Calculated properties

the gas-phase reaction Ti(OMe)3(OEt) → Ti(OH)(OMe)3 + C2H4
functional: PBE0-D3(BJ)
remark: not checked against measurements
298 K reaction enthalpy: 78.2 kJ mol⁻¹
ΔS_rxn at 298 K and 1 bar: 165 J/(mol K)